First-principles data

| crystal | space group | case | theory | result |
|---|---|---|---|---|
| rhombohedral La2MgO6V | No. 148 | - | PBEsol+SOC | magnetic moment per atom 0.10 Bohr magnetons per atom |
| tetragonal CuRh8 | No. 139 | - | DFT (PBEsol) | elastic stiffness c33 415.5 GPa; elastic stiffness c44 167.2 GPa; ν (Hill average) 0.288; longitudinal wave velocity of the polycrystalline aggregate 6.109 km/s; transverse sound velocity v_t of the polycrystalline aggregate 3.334 km/s; Debye temperature Θ_D from the average sound velocity 466.7 K |
| Be2SnPbAs4 | I-4 | at 2 GPa | hybrid DFT (HSE06) | calculated min. direct gap 0.876 eV |
| CsLiIn4Bi2 | P3m1 | - | DFT (r2SCAN) | ΔH_f -0.17 eV atom⁻¹ |